Computed values

Within rev-vdW-DF2//r2SCAN+rVV10, the etch step (*CH2)(*O)2SiF + H2O(g) → (*O)2SiF(OH) + *CH3 (H2O breaking the Si-C back bond; CH2 in place of one of the site's O neighbours) on α-cristobalite SiO2(101) with 4.9 ≡Si-OH per nm² (one OH per surface Si bearing it) (1.63 nm² cell) (remark: not checked against measurements) is found to have an adsorption energy of the reactant in the initial state, negative when bound of -0.55 eV and a reaction energy from the separated reactants to the product of 0.12 eV.

Within r2SCAN-D4//ωB97X-D3(BJ), the entrance complex for the In(CH2)(CH3)2 + CH4 abstraction channel of the gas-phase In(CH3)3 + CH3 reaction (doublet) (remark: not checked against measurements) is found to have an enthalpy relative to the separated reactants at 298 K of -21.6 kJ/mol.

Within optB88-vdW//rev-vdW-DF2, CHOH* dissociation to COH* + H* on the CoSi2(110) surface exposing both Co and Si (remark: the same calculation in rev-vdW-DF2 missed its lab check) is found to have an activation energy (Ea) relative to the adsorbed reactant state of 1.08 eV.

Within r2SCAN with HSE06 band edges + a polaron self-interaction correction, Na replacing Ga in monoclinic gallia (on the 4i site with 6 O neighbours at a mean 1.99 Å) (remark: such peaks were too low in GaN) is found to have a luminescence band maximum for radiative capture of an electron by the defect with charge -1 of 1.23 eV.

zinc blende Al0.67Sc0.33N with Ca on 4.17% of the cation sites and O on 4.17% of the anion sites (stress-free, one quasi-random Al30Sc16Ca2N46O2 cell) was studied in r2SCAN+rVV10, where its crystal volume per cation-sublattice site equals 23.74 Å3.

the gas-phase reaction RhHCl2 → RhCl + HCl was studied in ωB97M(2)//PBE0-D3(BJ) (remark: not checked against measurements; a ground state's spin is unsure; spin-orbit coupling is treated only roughly), where its heat of reaction at 298 K (ΔH, negative if exothermic) equals 112.8 kJ/mol.

An N atom (in C4H12NSi; bonded to 2 C and Si, and to Al of the surface) of reacted SiH3(NEt2) (split into C4H12NSi (on Al and O) and H (on Al)) on pristine α-Al2O3(0001) (coverage 0.73 per nm²) was studied in r2SCAN ΔSCF on r2SCAN+rVV10 geometries (remark: its lab check passed, but had no case like this; other products may be lower), where its N 1s binding energy (referenced to the vacuum level of the adsorbate-free surface, calibrated to one measured line) equals 404.45 eV.

Within PBEsol ΔSCF on r2SCAN+rVV10 geometries, an F atom (in CF; bonded to C) of reacted CF2 (split into CF (on Ni and Si) and F (on Si)) on clean (010) face of orthorhombic NiSi (Pnma, shortest axis b) (coverage 0.89 per nm²) (remark: not checked against measurements; the thin slab distorts; the surface is metastable, as it has a lower form; other products may be lower) is found to have a ΔBE(F 1s) vs. F bonded to C in CF2(g) (adsorbate-free surface work function Φ added) of -5.61 eV.

A suspended (110)-oriented film, 0.57 nm in thickness, of copper dialuminide (space group I4/mcm) (5 atomic layers, both faces Al-terminated and cut 1.35 Å above the next Al layer, with 4.9 H atoms/nm² adsorbed in an ordered layer on the top face, 300 K, current along [001]) was studied in PBEsol on rescaled r2SCAN geometries (remark: not checked against measurements), where its Sharvin conductance per width GSh/W at a Fermi-level offset of -0.2 eV equals 3.46 G₀/nm, its Sharvin conductance per width GSh/W at a Fermi-level offset of -0.1 eV equals 4.68 G₀/nm, its Sharvin conductance per width GSh/W at a Fermi-level offset of +0.1 eV equals 5.10 G₀/nm and its Sharvin conductance per width GSh/W at a Fermi-level offset of +0.2 eV equals 4.46 G₀/nm.

Within HSE06 + transition-state theory with r2SCAN prefactors, H interstitial defect in a low-density amorphous InGaZnO4 network (5.53 g cm⁻³) (168-atom sample no. 1) (remark: a learned potential made the glass; the activation energy is too high, to judge by measurements) is found to have a log₁₀ D_eff (cm² s⁻¹) at 100 °C, accounting for trapping in charge state -1, with the Fermi level at the conduction-band minimum of -16.6, a log₁₀ D_eff (cm² s⁻¹) at 200 °C, accounting for trapping in charge state -1, with the Fermi level at the conduction-band minimum of -13.2, a log₁₀ D_eff (cm² s⁻¹) at 300 °C, accounting for trapping in charge state -1, with the Fermi level at the conduction-band minimum of -11.1 and a log₁₀ D_eff (cm² s⁻¹) at 400 °C, accounting for trapping in charge state -1, with the Fermi level at the conduction-band minimum of -9.6.

Within rev-vdW-DF2, the atomic B adsorbate on the CoSi (100) facet terminated by both Co and Si (1.3 B atoms/nm², most stable site) (remark: run without spin, though it may be magnetic) is found to have a h_B above the clean-surface top atomic plane of 0.50 angstrom, a B–Si nearest-neighbour distance of 1.91 angstrom, a B–Co nearest-neighbour distance of 2.01 angstrom and a Bader charge on B of -1.09 e.

Within LAK, osmium digermanide (space group C2/m) (r2SCAN structure, axes b < c < a) (remark: its Fermi surface is small, so slight doping could change this greatly; it has a gap, or nearly one, in some functional, so may be no metal) is found to have a ρ0λ from the directionally averaged conductivity in the constant-mean-free-path approximation of 399 ×10⁻¹⁶ Ω m².

Si at an interstitial site in titanium(III) nitride (space group Fm-3m) was studied in optB86b-vdW on r2SCAN geometries (remark: not checked against measurements), where its solution energy of Si relative to bulk Si equals 8.02 eV.

Within optB88-vdW//rev-vdW-DF2, the reaction CH3CH(CH3)CH3* → CH3C(CH3)CH3* + H* on Al-terminated RuAl(100) (remark: not checked against measurements) is found to have a reaction energy for separately adsorbed reactants and products of 0.06 eV.

the reaction Si2H6* + Br* → SiH3SiH2* + HBr* on Si-terminated C54-TiSi2(111) precovered with 8.8 Br per nm² (1.36 nm² cell) was studied in rev-vdW-DF2 (remark: not checked against measurements; the surface itself rearranges; an adsorbed state may be short-lived; the layer rearranges into a higher form than its reference, and a lower one may exist; the layer has a lower arrangement that the search missed; the search may have missed a lower arrangement of the layer; may include a further rebuilding of the surface; the layer is metastable), where its reaction energy for separately adsorbed reactants and products equals 1.34 eV.

gaseous SnEtCl⁺ (doublet, cation of: chloro(ethyl)tin) was studied in ωB97X-D3(BJ), where its E_ZPE equals 1.758 eV.

Within HSE06 on r2SCAN+rVV10 geometries, a 5-layer stack of BN in Ab Bc Ab Ca Ac stacking (sites lettered from the bottom, anions in capitals) (remark: not checked against measurements) is found to have a difference in mean electrostatic potential at the atomic sites (layer 2 minus layer 1, counted from the bottom) of 129.7 mV, a difference in mean electrostatic potential at the atomic sites (layer 3 minus layer 2, counted from the bottom) of -113.4 mV, a difference in mean electrostatic potential at the atomic sites (layer 4 minus layer 3, counted from the bottom) of -116.3 mV and a difference in mean electrostatic potential at the atomic sites (layer 5 minus layer 4, counted from the bottom) of -23.2 mV.

The reaction SiHCl3(g) → SiCl3* + H* (dissociative adsorption) at two neighbouring rebonded atoms at a step's foot (bare Si and bare Si) on clean Si(001)-(2×1) with rebonded SB steps (4.73 nm² cell) was studied in HSE06-D3(BJ)//r2SCAN+rVV10 (remark: not checked against measurements; the steps were kept buckled, though a level form with spins is lower in some methods), where its ΔE_ads before reaction (negative if bound) equals -0.66 eV.

vacancy-compensated Gd-doped Pca2₁ ZrO2, Gd on 6.25% of cation sites and vacancies on 1.56% of O sites ((111) film at +2% biaxial strain, one quasi-random Zr30Gd2O63 cell, single domain, axis 1 the long one and 3 along the polarization as counted from fluorite) was studied in r2SCAN meta-GGA (remark: not checked against measurements), where its elastic constant C44 equals 65 GPa, its elastic constant C55 equals 43 GPa and its elastic constant C66 equals 82 GPa.

Within r2SCAN + T-matrix and Boltzmann transport, O replacing P in indium monophosphide (neutral, 1 unpaired electron) (remark: this method missed its lab check; leaves out scattering by the defect's spin or reorientation) is found to have a kL (300 K, defect conc. 1e17 cm⁻³) of 64.2 W/m-K, a lattice component of the thermal conductivity at room temperature with 1 × 10¹⁸ defects per cm³ of 63.7 W/m-K, a 300 K lattice thermal conductivity at a defect density of 1E19 cm-3 of 59.9 W/m-K, a κph (T = 300 K, N_def = 1 × 10²⁰ cm⁻³) of 41.9 W/m-K and a lattice part of the thermal conductivity at room temperature with 1 × 10²¹ defects per cm³ of 20.0 W/m-K.

Within r2SCAN meta-GGA, a free-standing 2.23 nm thick (110) film of NiAl (space group Pm-3m) (11 atomic layers, 300 K, current along [1-10]) (remark: not checked against measurements) is found to have a Sharvin conductance per width GSh/W at a Fermi-level offset of -0.2 eV of 25.0 G₀/nm, a Sharvin conductance per width GSh/W at a Fermi-level offset of -0.1 eV of 25.8 G₀/nm, a Sharvin conductance per width GSh/W at a Fermi-level offset of +0.1 eV of 25.5 G₀/nm and a Sharvin conductance per width GSh/W at a Fermi-level offset of +0.2 eV of 25.7 G₀/nm.

Within HSE06 on r2SCAN geometries, an O atom (bonded to 4 Zn at 1.88 to 2.28 Å) in amorphous In-Zn-O with In:Zn = 1:2 (defect-free, quenched sample 1) (remark: such values missed their lab check; a learned potential made the glass) is found to have a ¹⁷O NMR quadrupolar coupling parameter C_Q of 2.64 MHz.

The reaction [C4H7O]* + Hf(NMe2)4 → NMe2* + [C4H7O]Hf(NMe2)3* (Hf(NMe2)4 = tetrakis(dimethylamido)hafnium) at a full inhibitor layer of butanal (bound by butanal → C4H7O* + ½ H2; 4.0 per nm²) on W (110), bare (1.48 nm² cell) was studied in rev-vdW-DF2//r2SCAN+rVV10 (remark: not checked against measurements; from a constrained structure, not a true saddle), where its apparent activation energy relative to the separated reactants equals 3.51 eV and its activation barrier from the adsorbed state equals 4.08 eV.

Within r2SCAN+rVV10, wurtzite GaN with La on 16.7% of the cation sites ((0001) film at 0% biaxial strain, one quasi-random Ga40La8N48 cell) (remark: not checked against measurements) is found to have a lattice constant a of 3.313 angstrom and a unit-cell edge c of 5.331 angstrom.